Simulation summary

(2 1 1) As4 Be2 Ge1 Si1 surface (I-4, #82); r2SCAN; surface energy 1.04 J/m²